DFT results

| crystal | case | method | remark | infrared intensity per cell for polarization perpendicular to the surface [km/mol] |
|---|---|---|---|---|
| α-cristobalite SiO2(101) with 4.9 single silanols per nm² | band of the Al-O stretch of O bonded to two Al and C (mixed with the rock of CH3 bonded to C; skeletal bend at Al bonded to C and three O; one mode per cell) at the reacting site after the step O-SiMe3* + [AlMe2(OiPr)]2 → O-Al2Me3(OiPr)2* + SiMe4 (earlier: SiMe3(NMe2) binds at O-H and loses NMe2 as HNMe2), 1.6 nm² cell | rev-vdW-DF2 | not checked against measurements; the product may have lower forms | 0.2 |